Computed values

Formula & Symmetry & Case & Method & Remark & Result & measured \\
\hline
BaAg$_{2}$MnTe$_{4}$ & I222, no. 23 & - & HSE06 & - & computed band gap 0.00 eV & - \\
Cs2RbKCd4Sb4 & C2/m & at 6 GPa & HSE06 & doubtful: the cell's symmetry or starting geometry may have kept it from a lower structure & computed band gap 0.27 eV & - \\
YPdSb$_{2}$ & P4/nmm, no. 129 & - & PBEsol & - & bulk modulus 77 GPa & - \\
bismuthinite (Bi$_{2}$S$_{3}$) & Pnma, no. 62 & +1.5% biaxial strain in the (100) plane & HSE06+D3(BJ) & - & computed band gap 2.05 eV & unstrained Bi2S3 (Pnma): band gap 1.3 eV (direct) \\
orthorhombic CoPtZrSi2 & F222 & - & r2SCAN+rVV10 & doubtful: it includes the strain energy of another functional's geometry & formation energy -0.84 eV per atom & - \\
Pd3TeSSe4 & P3m1 & +1% biaxial strain in the (0001) plane & LDA & - & density of states within about 0.2 eV of the Fermi level 0.444 states/eV per atom & - \\
Cu3Au-type Ni$_{3}$Sn & - & +2.4% uniaxial strain along [001] & MS-B86bl & - & mean Fermi velocity 1.504 10⁵ m/s; energy relative to the unstrained cell 3.536 meV/atom; uniaxial stress, positive in tension 4.326 GPa & - \\
FeCo$_{3}$ & P4/mmm, no. 123 & on the lattice of FeRu3 & PBEsol & - & mean distance to the nearest neighbour 2.613 Å; mean distance from the Co site to its 12 nearest neighbours 2.622 Å & - \\
La$_{4}$CoBiSb & Amm2, no. 38 & +3% uniaxial strain along [100] & r2SCAN & - & lattice constant a 4.982 Å; lattice constant b 5.139 Å; lattice constant c 16.91 Å; density 7.252 g/cm³; mean distance to the nearest neighbour 2.926 Å; shortest distance from La to its first shell of neighbours 2.491 Å & - \\
Bi$_{4}$Ge$_{3}$O$_{12}$ & I4/mmm, no. 139 & +3% uniaxial strain along [110] & rev-vdW-DF2 & doubtful: two programs disagree under rev-vdW-DF2 & computed band gap 0.81 eV & unstrained Bi4Ge3O12 (eulytite, I-43d): band gap 4.1 eV (298 K, approximate value) \\
As$_{2}$Te$_{5}$ & C2/m, no. 12 & +1% biaxial strain in the (100) plane & vdW-DF2 & - & density of states within about 0.2 eV of the Fermi level 0.117 states/eV per atom & - \\
BaSm2Se3 & P-3m1 & - & PBEsol & - & volume 28.9 Å³ per atom & - \\
NpCuPO & P4/nmm, no. 129 & +2.4% uniaxial strain along [001] & HSE06 & - & net magnetic moment 0.75 μB per atom & - \\
Ga$_{6}$IrTeSe & P$\bar{6}$2m, no. 189 & - & r2SCAN & - & computed band gap 0.00 eV & - \\
Ca2Co3Au & R-3m & - & MACE-MPA-0 (machine-learned potential) & - & shear modulus (Hill average) 37.26 GPa; Young's modulus (Hill average) 96.74 GPa; elastic constant C11 136.3 GPa; elastic constant C12 65.52 GPa; elastic constant C13 47.25 GPa; elastic constant C33 128.8 GPa & - \\
K$_{2}$O & P4$_{2}$/mnm, no. 136 & - & TM & - & mean electron effective mass 0.32 electron masses & - \\